Simulation summary

1. Ba2XeO6 in Fm-3m: r2SCAN mean atomic volume 16.0 A^3/atom